{"formula": "Li2AcBSe3S", "sg": "Cm", "xc": "PBEsol+SOC", "remark": "doubtful: it includes the strain energy of another functional's geometry", "Li2AcBS4–Li2AcBSe4 mixing energy (I-42m endmembers as reference) [meV per atom]": 3.014}
{"formula": "Li2AcBSeS3", "sg": "Cm", "xc": "hybrid DFT (HSE06)", "remark": "doubtful: it includes the strain energy of another functional's geometry", "Li2AcBS4–Li2AcBSe4 mixing energy (I-42m endmembers as reference) [meV per atom]": 3.637}